Calculated properties

compound; symmetry; case; functional; remark; magnetic moment [μB per atom]
cobalt gallium germanide Co2GaGe; Fm-3m; under biaxial strain of +4.5% in the (001) plane; DFT (LDA); -; 0.2
Mn2Ge; P63/mmc; -; DFT (LDA); -; 1.7
cadmium manganese sulfide Cd2MnS3; P63mc; +3% (11-20) biaxial strain, out-of-plane dimension fixed; hybrid DFT (HSE06); not the ground state; 0.8
yttrium cobalt nickel boride YCo2NiB; P4/mmm; at the lattice parameters of YRh2NiB; DFT (r2SCAN); -; 0.6
Fe8Co2InSn; I4/mmm; -; r2SCAN+rVV10; -; 2.1
calcium molybdenum oxide CaMo2O4; I41/amd; -; LAK; -; 0.0
yttrium manganese silicide YMn2Si2; I4/mmm; -; mBEEF; -; 0.9
iron gallium sulfide FeGa2S4; P-42m; at the lattice parameters of FeGa2Se4; DFT-PBEsol; -; 0.6